Computed values

Compound & System & Theory & Remark & E$_{HOMO}$ − E$_{vac}$ of the slab [eV] & Conduction band minimum of the slab relative to vacuum [eV] \\
\hline
a-SiO$_2$ with an OH site density of 4.1 sites/nm² & full inhibitor layer of pyridine (bound by pyridine → pyridine*), 1.45 nm² periodic slab, molecular surface concentration 2.1 nm⁻² & r2SCAN+rVV10 & one more molecule would fit; one patch of a glass that a learned potential made; the slab has a lower form; this layer may not form & -6.41 & -1.79 \\